Task: estimate the DFT-HSE06 result for Ir replacing Al (Ir_{Al}) in sapphire (aluminium oxide) (charge +2, spin 1, about C1 symmetry, nucleus: Al with 6 O at 1.79 to 2.12 Å, 2.89 Å from the atom with the most spin) (remark: the isotropic part lacks core polarization).
Answer: principal ²⁷Al hyperfine value (smallest in size) 3.89 MHz, principal ²⁷Al hyperfine value (middle in size) 4.14 MHz and principal ²⁷Al hyperfine value (largest in size) 7.19 MHz

Task: estimate the DFT-HSE06 result for Pd on Al's site in wurtzite AlN (P63mc) (charge +2, spin 1/2, about Cs symmetry, nucleus: Al with 4 N at 1.86 to 1.95 Å, 3.21 Å from the atom with the most spin, mean of 2 alike) (remark: the isotropic part lacks core polarization).
Answer: principal ²⁷Al hyperfine value (smallest in size) 6.12 MHz, principal ²⁷Al hyperfine value (middle in size) 6.42 MHz and principal ²⁷Al hyperfine value (largest in size) 9.44 MHz